DFT results

## Mn₂Ag₂AsS₆ (space group C2/m), C2/m-ordered, unlike-pair fraction 67%
WC results
remark: not the ground state
net spin moment: 0.30 μB per atom

## Mg₂CdGeO₄ (space group Cm)
LDA results
remark: doubtful: the gap is so narrow that the bands may be inverted
reciprocal of the direction-averaged inverse hole effective mass: 1.795 m₀

## C₈H₉NSe (space group P1̄), under 0.5 GPa pressure
rVV10 results
remark: without LO-TO splitting
top zone-centre optical mode: 3106 cm⁻¹

## Mn₅FeCo₆ (space group Cmmm)
MACE-MPA-0 (machine-learned potential) results
Hill-averaged shear modulus GH: 97.09 GPa
VRH-averaged elastic modulus E: 246.6 GPa
VRH Poisson's ratio: 0.270
longitudinal sound velocity vl (polycrystalline): 6.206 km/s
shear sound speed (polycrystalline): 3.485 km/s
θD from elastic constants: 506.6 K

## Pt2Ni3Pb4 (space group P3m1)
r2SCAN-L results
V/N: 19.5 Å3/atom

## Na4C4P3N (space group Amm2)
r2SCAN results
reciprocal of the direction-averaged inverse hole effective mass: 2.268 m₀
configurational energy (Fmm2 ordering taken as zero): -2.869 meV/atom

## Ba6Bi3N2 (space group I4/mmm)
r2SCAN results
compression modulus: 30 GPa

## Ga6AsP5 (space group C222), +1.6% uniaxial strain along [010]
r2SCAN results
E_strain: 1.646 meV/atom
uniaxial normal stress (compression negative): 1.657 GPa

## Fe5PtNi2 (space group I4/mmm)
PET-OMat-S (machine-learned potential) results
elastic constant C44: 83.46 GPa
VRH Poisson's ratio: 0.337

## HfSn₄S₄Se₆ (space group P3m1)
rev-vdW-DF2 results
median optical transition energy: 3.778 eV
reciprocal of the direction-averaged inverse hole effective mass: 0.622 m₀

## Cu₂Ga₂SeTe₃ (space group Cm)
r2SCAN results
V/N: 26.0 Å3/atom

## L12 Pt3Ag (space group Pm-3m), +1.5% uniaxial strain along [111]
r2SCAN results
calculated energy gap: 0.00 eV

## NaHf2Cl6 (space group P-31m)
r2SCAN results
E_form: -1.75 eV/atom

## MnCo₂Pt₉ (space group P4/mmm)
HSE06 results
V/N: 14.8 Å3/atom

## Zr₃Ga (space group Pm3̄m)
r2SCAN results
V/N: 20.5 Å3/atom

## orthorhombic perovskite BaTiO₃
LDA results
remark: doubtful
reciprocal of the direction-averaged inverse hole effective mass: 1.181 m₀